| crystal | space group | theory | net magnetic moment μ [μ_B/atom] |
|---|---|---|---|
| Ru2IrO5 | P4/m, no. 83 | DFT (r2SCAN) | 0.07 |